First-principles data

zinc-blende GaAs, (Si_Ga + V_Ga) complex, charge 0, spin 1, about C1 symmetry, nucleus: As with 3 Ga at 2.45 to 2.46 Å, with the most spin by r²SCAN on HSE06 geometries (remark: the ground state is unsure; the isotropic part lacks core polarization; in a test radical the isotropic part was over 25% off the all-electron value) → isotropic ⁷⁵As hyperfine coupling a 134 MHz, axial ⁷⁵As hyperfine coupling b (A∥ = a + 2b) 80.9 MHz